Simulation summary

HSE06 gives Sr2AgAuP2 (Pmma, #51) a computed smallest valence-to-conduction band separation at the same k-point of 0.35 eV.
r2SCAN gives Sc4Be3Ge4 (C2/m, #12) a mass per unit volume of 4.68 g/cm3, a signed distance to the hull of all other phases (positive above) of 116 meV atom⁻¹, a cohesive energy of the solid of 4.50 eV per atom and a density of states at the Fermi level of 0.44 per eV per atom.